Ti6Fe5Ga (space group Immm) by DFT-r2SCAN => volume magnetization μ0M 0.15 T, spin polarization at the Fermi level -2 %
Sc2RuAl3 (space group P63/mmc) by DFT-r2SCAN => abs(CQ) for Ru 15.6 MHz, highest ν_NQR(Ru) 4.69 MHz, Vzz(Al) -2.09 ×10²¹ V/m², asymmetry parameter of the electric field gradient at Al 0.57, abs(CQ) for Al 7.39 MHz, highest ν_NQR(Al) 2.10 MHz
CsRb2LaF6 (space group C2/m) by DFT-r2SCAN => Vzz(Cs) -6.32 ×10²¹ V/m², asymmetry parameter of the electric field gradient at Cs 0.21, abs(CQ) for Cs 0.524 MHz, highest ν_NQR(Cs) 0.112 MHz, Vzz(Rb) -3.86 ×10²¹ V/m², asymmetry parameter of the electric field gradient at Rb 0.96
LaCoIrGe2 (space group I-4m2) by DFT-r2SCAN => mean atoms-in-molecules (AIM) basin volume for La 20.9 Å3, mean atoms-in-molecules (AIM) basin volume for Co 13.8 Å3, mean atoms-in-molecules (AIM) basin volume for Ir 21.8 Å3, mean atoms-in-molecules (AIM) basin volume for Ge 17.4 Å3